First-principles data

crystal & symmetry & method & atomic volume [Å3/atom] \\
\hline
RbNaZnS$_2$ & C2/c, monoclinic & DFT (PBEsol) & 25.0 \\
Nb3Te & Pm-3n & r2SCAN meta-GGA & 18.3 \\
CdSiP$_2$ & I$\bar{4}$2d, tetragonal & DFT (PBEsol) & 20.9 \\
TiNi$_2$Si$_6$ & P$\bar{3}$m1, trigonal & r2SCAN meta-GGA & 14.1 \\